Calculated properties

Within PET-OMAD-S (machine-learned potential), Ga2Ru2LaC in No. 123 is found to have a bulk modulus B of 146 GPa. Al2Ga3InSb6 in No. 25 was studied in DFT-PBEsol, where its bulk modulus B equals 51 GPa. Within DFT-PBEsol, GaBiO3 in No. 161 is found to have a bulk modulus B of 123 GPa. Ba3STe2 in P-3m1 was studied in PET-OMat-S (machine-learned potential), where its bulk modulus B equals 31 GPa. Within PET-OMAD-S (machine-learned potential), Zn5Se2Te3 in I-4m2 is found to have a bulk modulus B of 54 GPa. Within DFT-PBEsol, ZnFeY2C in No. 123 is found to have a bulk modulus B of 115 GPa. Within PET-OMAD-S (machine-learned potential), HfSiP2 in No. 6 is found to have a bulk modulus B of 124 GPa. Within MACE-MPA-0 (machine-learned potential), Re3FeTiSc in No. 160 is found to have a bulk modulus B of 233 GPa. Within DFT-PBEsol, Zn2Ga2O5 in R3m is found to have a bulk modulus B of 175 GPa. Within DFT-PBEsol, SrGeS2 in No. 166 is found to have a bulk modulus B of 62 GPa. Within DFT-PBEsol, NbTa2ZrSi2 in No. 8 is found to have a bulk modulus B of 195 GPa. Within hybrid DFT (HSE06), Al3Ti3Si2C4 in No. 164 is found to have a bulk modulus B of 171 GPa.